First-principles data

- AlGaRb₂Se₄ (space group #70): r²SCAN+rVV10 splitting of the top two valence bands 0.00 eV
- selenium diiodide (space group #227): r²SCAN+rVV10 splitting of the top two valence bands 0.00 eV
- C28H40O2 (space group P-1): r²SCAN+rVV10 splitting of the top two valence bands 0.00 eV
- Ag₂ErDyTe₄ (space group #35): r²SCAN+rVV10 splitting of the top two valence bands 0.15 eV
- triclinic tungsten trioxide (space group #2): DFT-r2SCAN splitting of the top two valence bands 0.00 eV
- C₉H₈ClN₉O₆ (space group #2): r²SCAN+rVV10 splitting of the top two valence bands 0.00 eV
- C₁₁H₂₁N₃ (space group #9): r²SCAN+rVV10 splitting of the top two valence bands 0.00 eV
- K₂Sb₄S₇ (space group #15): r²SCAN+rVV10 splitting of the top two valence bands 0.00 eV
- CsB3O3F2(OH)2 (space group P21/c): DFT-r2SCAN splitting of the top two valence bands 0.00 eV
- AgCo(SeO3)2 (space group Pna21): r²SCAN+U splitting of the top two valence bands 0.00 eV
- dichlorodifluoromethane (space group #43): r²SCAN+rVV10 splitting of the top two valence bands 0.00 eV
- Nb₂Se₉ (space group #2): r²SCAN+rVV10 splitting of the top two valence bands 0.01 eV
- ZrLi₂Rb₂Se₄ (space group #12): r²SCAN+rVV10 splitting of the top two valence bands 0.04 eV
- IrLuSr₃O₆ (space group #167): DFT-r2SCAN splitting of the top two valence bands 0.05 eV
- C₁₆H₁₈NO₃P (space group #2): r²SCAN+rVV10 splitting of the top two valence bands 0.01 eV
- AgNa₂PS₄ (space group #31): DFT-r2SCAN splitting of the top two valence bands 0.35 eV
- Pb₂Rb₃Br₅Cl₂ (space group #139): r²SCAN+rVV10 splitting of the top two valence bands 0.30 eV
- Mo₃InLiK₂O₁₂ (space group #4): DFT-r2SCAN splitting of the top two valence bands 0.00 eV
- CsAsSe₃ (space group #4): r²SCAN+rVV10 splitting of the top two valence bands 0.11 eV
- C₁₄H₁₄IN₃ (space group #2): r²SCAN+rVV10 splitting of the top two valence bands 0.00 eV
- Ca4Al6O12Te (space group I-43m): DFT-r2SCAN splitting of the top two valence bands 0.00 eV
- KCs₅F₆ (space group #12): DFT-r2SCAN splitting of the top two valence bands 0.00 eV
- RbNdC₂O₆ (space group #15): DFT-r2SCAN splitting of the top two valence bands 0.12 eV
- MgSr₃Ge₂ (space group #72): DFT-r2SCAN splitting of the top two valence bands 0.13 eV
- C16H12BrNO2 (space group P-1): r²SCAN+rVV10 splitting of the top two valence bands 0.00 eV
- Tb₂SmRb₃Te₆ (space group #12): r²SCAN+rVV10 splitting of the top two valence bands 0.00 eV
- AlNi₂Ti₂Sb (space group #122): DFT-r2SCAN splitting of the top two valence bands 0.00 eV
- LiNa₃At₄ (space group #65): r²SCAN+rVV10 splitting of the top two valence bands 0.00 eV
- Sr3AsN (space group P21/m): r²SCAN+rVV10 splitting of the top two valence bands 0.04 eV
- MoScO₄Cl (space group #129): DFT-r2SCAN splitting of the top two valence bands 0.00 eV
- Cs2PoO3 (space group P-3): r²SCAN+rVV10 splitting of the top two valence bands 0.05 eV
- Y2Zr2O5Se2 (space group I4/mmm): DFT-r2SCAN splitting of the top two valence bands 0.00 eV